## monoclinic BeP2 (space group C2/c), scandium at the beryllium position (Sc_{Be}) (site 2 of 2), 1/8 substitution
GGA-PBEsol results
unit-cell edge length a: 10.05 angstrom
cell length b: 10.04 angstrom
c-axis length: 8.051 angstrom
mean distance between the dopant and its 4 nearest neighbours: 2.535 angstrom
atomic volume change ΔΩ/Ω_0: 2.153 %

## trigonal Al2C4Nb5Ti (space group P3m1), tin at the niobium position (Sn_{Nb}) (site 2 of 5), 1/20 substitution
r²SCAN results
unit-cell edge length a: 3.126 angstrom
c-axis length: 19.10 angstrom
mean distance between the dopant and its 3 nearest neighbours: 2.546 angstrom
atomic volume change ΔΩ/Ω_0: 0.807 %